Calculated properties

[transition-state theory on optB88-vdW//r2SCAN+rVV10] bare TiN(100), reaction [C6H18NSi2]* + Ru(EtCp)2 → EtCp* + [C6H18NSi2]Ru(EtCp)* (Ru(EtCp)2 = bis(ethylcyclopentadienyl)ruthenium) at a full inhibitor layer of hexamethyldisilazane (bound by SiMe3(NHSiMe3) → Si2C6H18N* + ½ H2; 1.7 per nm²), less one molecule per cell,, 1.78 nm² cell, gas at 10 Pa (remark: not checked against measurements; from a constrained structure, not a true saddle; its electronic state is in doubt; with estimated vibrations): log10 of the rate constant from the adsorbed state in s⁻¹ at 250 °C = -18.8
[transition-state theory on optB88-vdW//r2SCAN+rVV10] Mo(110) (clean surface), reaction Mo(NtBu)2(NMe2)2 → Mo(NtBu)(NMe2)2* + NtBu* (Mo(NtBu)2(NMe2)2 = bis(tert-butylimido)bis(dimethylamido)molybdenum) at a full inhibitor layer of 3-hexyne (bound by hexyne → C6H9* + ½ H2; 3.3 per nm²), 1.54 nm² cell, gas at 10 Pa (remark: not checked against measurements; from a constrained structure, not a true saddle; its electronic state is in doubt; with estimated vibrations): log10 of the rate constant from the adsorbed state in s⁻¹ at 250 °C = -49.8